Simulation summary

SiH₄ on an initially clean (100) surface of MgO, molecular adsorption, coverage 0.71 nm⁻²
functional: r2SCAN+rVV10
remark: not checked against measurements
energy of adsorption, negative when adsorption is favorable: -0.34 eV

Ir(Me-amd)(CO)2 adsorbed on Al/Ir-terminated IrAl(110), Me-amd: N,N'-dimethylacetamidinate
functional: optB88-vdW//rev-vdW-DF2
remark: the same calculation in rev-vdW-DF2 missed its lab check
Ead (negative = bound): -3.04 eV
reaction energy of formation from solid iridium and the gases CH₄, NH₃, H₂O and H₂: 5.70 eV

XeF₂ on chlorinated monoclinic HfO₂(1̄11) with 2.3 terminal and 6.9 bridging Cl per nm², molecular adsorption, coverage 0.76 nm⁻²
functional: HSE06-D3//r2SCAN+rVV10
remark: not checked against measurements; at best metastable, as a reacted form is lower in r2SCAN+rVV10
energy of adsorption, negative when adsorption is favorable: -0.38 eV

NH₃ adsorbed on a clean amorphous Al₂O₃ surface, molecular adsorption, coverage 0.90 nm⁻²
functional: RPBE-D3//r2SCAN+rVV10
remark: not checked against measurements; one small patch, and a learned potential made the glass
energy of adsorption, negative when adsorption is favorable: -1.41 eV

AlHMe2 adsorbed on β-Si3N4(0001) with 6.0 NH2 and 6.0 NH per nm², molecular adsorption, coverage 0.67 nm⁻²
functional: HSE06-D3//r2SCAN+rVV10
remark: not checked against measurements; counts from the monomer, though the vapour can be largely dimers
energy of adsorption, negative when adsorption is favorable: -1.72 eV

(di-sec-butylamino)silane adsorbed on bare Cu(111), molecular adsorption, coverage 1.14 nm⁻²
functional: vdW-DF2
remark: the same calculation in r2SCAN+rVV10 missed its lab check
energy of adsorption, negative when adsorption is favorable: -0.67 eV

Si2H6 adsorbed on Ir(111) precovered with 1.9 acac per nm², 1.61 nm² cell, acac: acetylacetonate
functional: RPBE//rev-vdW-DF2
remark: the same calculation in rev-vdW-DF2 missed its lab check on clean surfaces; an adsorbed state may be short-lived; only a state on top of the layer, and a chemisorbed one may have been missed; it may split as it lands
Ead (negative = bound): 0.18 eV

CF₄ adsorbed on the fluorinated m-ZrO₂(1̄11) surface with a surface F density of 18.0 nm⁻², molecular adsorption, coverage 0.75 nm⁻²
functional: rev-vdW-DF2//r2SCAN+rVV10
remark: not checked against measurements; the surface is metastable, as it has a lower form
energy of adsorption, negative when adsorption is favorable: -0.18 eV

butanal adsorbed on Si0.5Ge0.5(100)-(2×1), with one H on each dimer atom, molecular adsorption, coverage 0.82 nm⁻²
functional: r2SCAN+rVV10
remark: not checked against measurements; one random arrangement of the alloy; at best metastable, as a reacted form is lower in r2SCAN+rVV10
energy of adsorption, negative when adsorption is favorable: -0.36 eV

cyclo[C(CH₂CH₃)CH₂CH₂CH₂CH] adsorbate on the Ru/Si-terminated (110) facet of RuSi (CsCl type)
functional: optB88-vdW//rev-vdW-DF2
remark: the same calculation in rev-vdW-DF2 missed its lab check
Ead (negative = bound): -0.91 eV
formation energy w.r.t. CH₄(g) + H₂(g): 4.96 eV

tricarbonyl(1,3-cyclohexadiene)ruthenium adsorbed on amorphous Si2N2O with 1.7 NH2, 3.4 OH and 3.4 NH per nm², molecular adsorption, coverage 0.85 nm⁻²
functional: ωB97M-V//r2SCAN+rVV10
remark: not checked against measurements; one small patch, and a learned potential made the glass; the surface is metastable, as it has a lower form
energy of adsorption, negative when adsorption is favorable: -0.87 eV

AsH₃ on a (2×1)-O overlayer at threefold hollows on Mo(110), θ_O = 1/2 ML, molecular adsorption, coverage 0.89 nm⁻²
functional: r2SCAN+rVV10
remark: not checked against measurements; at best metastable, as a reacted form is lower in r2SCAN+rVV10
energy of adsorption, negative when adsorption is favorable: -0.89 eV